scheelite-type EuAsO4
functional: r²SCAN
theoretical electronic band gap: 0.35 eV

CrSeCl [No. 156]
functional: r²SCAN
volume per atom: 22.8 Å3/atom

CuMn(CO3)2 [No. 2], start: HSE06
functional: G0W0 from HSE06
Eg (G0W0/HSE06): 4.31 eV
smallest direct QP gap between same-spin bands from one-shot GW on HSE06: 4.37 eV
spin splitting of the conduction band edge (HSE06+G0W0): 2.41 eV
valence band edge spin splitting (HSE06+G0W0): 1.15 eV

rubidium barium oxide RbBa3O3 [No. 139]
functional: r²SCAN
D_calc: 4.01 g/cc
cohesive energy of the solid: 4.45 eV atom⁻¹
Fermi-level density of states: 0.175 per eV per atom